{"formula": "In2O3 (indium oxide)", "sg": "No. 206", "case": "bixbyite-type structure, in shear on (011) along [1-11], other stresses relaxed", "xc": "r2SCAN", "remark": "not checked against measurements; earlier instabilities weren't tested", "γ_eng at τ_peak [%]": 24.5}